Simulation summary

Formula, Theory, Remark, Dissociation energy at 0 K [eV]
Y–O bond in gas-phase YO, B2GP-PLYP-D3(BJ)//ωB97X-D3(BJ), not checked against measurements; an atom's spin-orbit lowering may be too small, 7.22
the gas-phase dissociation SOF2 → SF2 + O, PBE0-D3(BJ)//ωB97X-D3(BJ), not checked against measurements, 5.52